According to optPBE-vdW, GaMn₂Si (P4/mmm) (keeping the Mn₂AlSi lattice) has a magnetization M of 0.63 μB/atom.

At the MS-PBEl level, KTiF2Cl2 (P4/mmm) shows a magnetization M of 0.17 μB/atom.

At the PBEsol level, Cu₇V (Fm3̄m) shows a magnetization M of 0.35 μB/atom.

At the PBEsol+SOC level, CoIr7 (Fm-3m) shows a magnetization M of 0.31 μB/atom.

According to SCAN, TaVMoCu (F-43m) has a magnetization M of 0.25 μB/atom.

At the r2SCAN+rVV10 level, manganese(II) oxide (F4̄3m) shows a magnetization M of 2.50 μB/atom.

At the PBEsol level, CoLa₂NiO₆ (R3̄) (sheared by +1.2% between the [112̄0] and [11̄00] axes) shows a magnetization M of 0.21 μB/atom.

At the r2SCAN level, Ga₂GdIr₂ (I4/mmm) (uniaxial [001] strain of -2%) shows a magnetization M of 1.45 μB/atom.

According to vdW-DF-cx, Co₄Pt (Immm) has a magnetization M of 1.42 μB/atom.

According to r2SCAN, Fe₂NNiZn (P4/mmm) has a magnetization M of 1.00 μB/atom.

At the AM05+SOC level, Co2B (I4/mcm) (+0.8% biaxial strain in the (001) plane) shows a magnetization M of 0.64 μB/atom. In experiments on unstrained Co2B (I4/mcm), the saturation moment per atom is 0.507 μB (printed per 3d atom).

According to PBEsol, Co₅Nb (P6̄2m) (keeping the MnCo₅ lattice) has a magnetization M of 0.55 μB/atom.